First-principles data

bilayer of a-ZrO2 on top of a-SiO2, Zr atom (bonded to 7 O at 1.96 to 2.46 Å; 2.7 Å from the defect's centre; 0.9 Å into the amorphous ZrO2 from the interface) at an O vacancy (charge +2; 2.8 Å into the amorphous ZrO2 from the interface) in a stack by PBEsol ΔSCF on HSE06 geometries (remark: atoms' shifts narrowly missed their lab check; one small model of the interface; includes a wider rearrangement of the stack; atoms move off their sites) -> Zr 3d chemical shift relative to the same atom in the absence of the defect 0.72 eV, Zr 3d initial-state shift referenced to the same atom without the defect 0.84 eV, ΔEB^final(Zr 3d), screening term only, vs. the same atom without the defect -0.12 eV
(100)-oriented orthorhombic Hf0.5Zr0.5O2 on amorphous SiO2, Zr atom (bonded to 6 O at 2.02 to 2.32 Å; 2.2 Å from the defect's centre; 6.3 Å into the orthorhombic Hf0.5Zr0.5O2 from the interface) at an O vacancy (charge 0; 4.5 Å into the orthorhombic Hf0.5Zr0.5O2 from the interface) in a stack by r2SCAN ΔSCF on HSE06 geometries (remark: atoms' shifts narrowly missed their lab check; one small model of the interface; the alloy is an ordered stand-in) -> Zr 3d chemical shift relative to the same atom in the absence of the defect -0.91 eV
bixbyite indium(III) oxide, O_i–Zr_In center, charge -1, on the In site with 6 O at 2.13 to 2.23 Å, atom: Zr with 7 O at 2.02 to 2.37 Å, part of the defect by r2SCAN ΔSCF (remark: such values missed their lab check, which had only other elements) -> Zr 3d core-level shift with respect to Zr_In in the +1 charge state -1.10 eV, initial-state component of the Zr 3d XPS chemical shift, referenced to zirconium substituting for indium in the +1 charge state -1.09 eV, final-state component of the Zr 3d CLS (vs. Zr_In with q = +1) -0.01 eV
beta-gallium(III) oxide, V_Ga–Zr_Ga center, charge -2, on the Ga site with 4 O at 1.84 to 1.87 Å, atom: Zr with 6 O at 2.05 to 2.09 Å, part of the defect by r2SCAN ΔSCF (remark: such values missed their lab check, which had only other elements) -> Zr 3d core-level shift with respect to Zr_Ga in the +1 charge state -1.72 eV, initial-state component of the Zr 3d XPS chemical shift, referenced to zirconium substituting for gallium in the +1 charge state -1.76 eV, final-state component of the Zr 3d CLS (vs. Zr_Ga with q = +1) 0.04 eV
HZO in Pc, V_O–La_Zr center, polar orthorhombic phase, Hf and Zr in alternate (001) planes, charge +1, on the O site with 2 Zr at 2.04 to 2.16 Å and 1 Hf at 2.13 Å, atom: Zr with 7 O at 2.00 to 2.89 Å, 2.4 Å from the defect by r2SCAN ΔSCF (remark: such values missed their lab check, which had only other elements) -> Zr 3d BE shift vs. pristine crystal 0.17 eV, initial-state contribution to the Zr 3d core-level shift relative to the perfect crystal 0.13 eV, ΔEB(Zr 3d) due to final-state effects (vs. the pristine host) 0.04 eV
monoclinic hafnia in P2_1/c, Zr_Hf–Mg_Hf center, charge 0, atom: Zr with 7 O at 2.04 to 2.27 Å, part of the defect by HSE06 ΔSCF on r2SCAN geometries (remark: such values missed their lab check, which had only other elements) -> Zr 3d core-level shift with respect to Zr_Hf in the 0 charge state 0.07 eV
hexagonal lanthana in P-3m1, Zr_La–Hf_La center, charge +2, on the O site with 4 La at 2.37 to 2.45 Å, atom: Zr with 5 O at 2.01 to 2.16 Å, part of the defect by PBEsol ΔSCF on r2SCAN geometries (remark: such values missed their lab check, which had only other elements) -> Zr 3d core-level shift with respect to Zr_La in the +1 charge state -0.07 eV
α-aluminum oxide, Zr_Al–Ga_Al center, charge +1, atom: Zr with 6 O at 1.99 to 2.14 Å, part of the defect by r2SCAN ΔSCF (remark: such values missed their lab check, which had only other elements) -> Zr 3d core-level shift with respect to Zr_Al in the +1 charge state -0.04 eV, initial-state component of the Zr 3d XPS chemical shift, referenced to zirconium substituting for aluminum in the +1 charge state -0.04 eV, final-state component of the Zr 3d CLS (vs. Zr_Al with q = +1) 0.00 eV
orthorhombic Hf0.5Zr0.5O2 sandwiched between W(001) electrodes with 6.0 additional O atoms/nm², Zr atom (bonded to 6 O at 2.03 to 2.24 Å; 3.5 Å from the defect's centre; 3.2 Å into the orthorhombic Hf0.5Zr0.5O2 from the electrode's outer plane that the polarization points towards) at N on O's site (in the electrode's outer plane that the polarization points towards) in a stack by PBEsol ΔSCF on r2SCAN geometries (remark: atoms' shifts narrowly missed their lab check; one small model of the interface; the stack has a lower, rebuilt form; includes a wider rearrangement of the stack; atoms move off their sites; without the defect, a final state screened by an electron from the metal, up to 1 eV under the poorly screened one; a final state screened by an electron from the metal, up to 1 eV under the poorly screened one) -> Zr 3d chemical shift relative to the same atom in the absence of the defect 0.07 eV, Zr 3d initial-state shift referenced to the same atom without the defect 0.26 eV, ΔEB^final(Zr 3d), screening term only, vs. the same atom without the defect -0.19 eV
bilayer of a-ZrO2 on top of a-Al2O3, Zr atom (bonded to 6 O at 2.04 to 2.31 Å; 2.5 Å from the defect's centre; 4.1 Å into the amorphous ZrO2 from the interface) at an O vacancy (charge +2; 5.6 Å into the amorphous ZrO2 from the interface) in a stack by r2SCAN ΔSCF on HSE06 geometries (remark: atoms' shifts narrowly missed their lab check; one small model of the interface; includes a wider rearrangement of the stack) -> Zr 3d chemical shift relative to the same atom in the absence of the defect 0.16 eV
metal-insulator-metal stack of monoclinic (010) ZrO2 with (001) TiN electrodes and an additional oxygen dose of 5.5 × 10¹⁴ atoms/cm², Zr atom (bonded to 6 O at 2.04 to 2.26 Å and 1 F at 2.21 Å; bonded to the added F; 3.4 Å into the monoclinic ZrO2(010) from the electrode's outer plane) at interstitial F (2.1 Å into the monoclinic ZrO2(010) from the electrode's outer plane) in a stack by LAK ΔSCF on r2SCAN geometries (remark: atoms' shifts narrowly missed their lab check; one small model of the interface; includes a wider rearrangement of the stack; without the defect, a final state screened by an electron from the metal, up to 1 eV under the poorly screened one; a final state screened by an electron from the metal, up to 1 eV under the poorly screened one) -> Zr 3d chemical shift relative to the same atom in the absence of the defect 0.29 eV